## cubic Sc₂O₃, As_O
r²SCAN results
distance from the As atom to its nearest neighbour, O (charge +7): 1.80 Å
displacement of the As atom from the lattice site (charge +7): 1.88 Å